First-principles data

At the RPBE on r2SCAN geometries level, Ta on Ni's site in Ni2Al3 (P-3m1) (remark: not checked against measurements; may not be converged with the cell's size) shows a defect formation energy of dissolved Ta, chemical potentials fixed by bulk Ta and bulk Ni of 3.71 eV.